Crystal & Symmetry & System & Theory & Remark & Equilibrium activation energy of diffusion by vacancies, from its most stable site [eV] \\
\hline
cubic aluminum (Al) & Fm-3m & Bi dissolved & PBEsol on r2SCAN geometries & the same calculation in r2SCAN missed its lab check on differences between solutes & 0.91 \\
cubic molybdenum (Mo) & Im-3m & Be dissolved & r2SCAN & this method missed its lab check on differences between solutes & 4.40 \\